Simulation summary

crystal & theory & remark & result \\
\hline
non-crystalline Te$_{50}$Si$_{26}$S$_{24}$ & r2SCAN with HSE06's shift & a learned potential made the glass; this method failed a lab check: Tauc gap, between like materials & calculated Tauc gap energy E$_{T}$ 1.25 eV \\
non-crystalline SiO$_{2}$-B$_{2}$O$_{3}$-K$_{2}$O (molar ratio 68.4:18.4:13.2) & r2SCAN with HSE06's shift & a learned potential made the glass & calculated Tauc gap energy E$_{T}$ 6.72 eV; n at 633 nm 1.469 \\
non-crystalline Si$_{0.7}$Al$_{0.18}$B$_{0.12}$O$_{1.32}$N$_{0.35}$ & r2SCAN with HSE06's shift & a learned potential made the glass & calculated Tauc gap energy E$_{T}$ 5.94 eV; n at 633 nm 1.595 \\
non-crystalline Si$_{0.71}$B$_{0.13}$Al$_{0.08}$Y$_{0.08}$O$_{1.24}$N$_{0.41}$ & r2SCAN with HSE06's shift & a learned potential made the glass & calculated Tauc gap energy E$_{T}$ 5.33 eV; n at 633 nm 1.654 \\
amorphous Zr45Ti30Pb20Hf5 oxide & r2SCAN with HSE06's shift & a learned potential made the glass & calculated Tauc gap energy E$_{T}$ 3.84 eV; n at 633 nm 2.262 \\
non-crystalline Ta$_{2}$O$_{5}$-GeO$_{2}$-La$_{2}$O$_{3}$-SiO$_{2}$ (molar ratio 36:40.3:7.9:15.8) & r2SCAN with HSE06's shift & a learned potential made the glass & calculated Tauc gap energy E$_{T}$ 5.04 eV; n at 633 nm 1.900 \\
amorphous Si89Al11 oxynitride with 56% N & r2SCAN with HSE06's shift & a learned potential made the glass & calculated Tauc gap energy E$_{T}$ 5.00 eV; n at 633 nm 1.821 \\
amorphous Sb42As19Se39 & r2SCAN with HSE06's shift & a learned potential made the glass; this method failed a lab check: Tauc gap, between like materials & calculated Tauc gap energy E$_{T}$ 0.918 eV \\
non-crystalline Se$_{47}$Te$_{39}$P$_{14}$ & r2SCAN with HSE06's shift & a learned potential made the glass; this method failed a lab check: Tauc gap, between like materials & calculated Tauc gap energy E$_{T}$ 0.906 eV \\
non-crystalline Si$_{0.8}$Zr$_{0.09}$B$_{0.06}$Ca$_{0.05}$O$_{0.35}$N$_{1.05}$ & r2SCAN with HSE06's shift & a learned potential made the glass & calculated Tauc gap energy E$_{T}$ 3.60 eV; n at 633 nm 1.972 \\
non-crystalline Ge$_{43}$S$_{35}$Si$_{15}$Sb$_{7}$ & r2SCAN with HSE06's shift & a learned potential made the glass; this method failed a lab check: Tauc gap, between like materials & calculated Tauc gap energy E$_{T}$ 0.923 eV \\
amorphous Ti89Nb11 oxide & r2SCAN with HSE06's shift & a learned potential made the glass & calculated Tauc gap energy E$_{T}$ 4.04 eV; n at 633 nm 2.422 \\